We ran RPBE at r²SCAN's lattice on an interstitial C atom (C_i) in monoclinic hafnium(IV) oxide (P2_1/c) (C1 geometry, q = +4) (remark: the structure may be metastable in r2SCAN) and found that its mean distance from C to 4 O neighbours (for the defect's C) is 1.413 Å.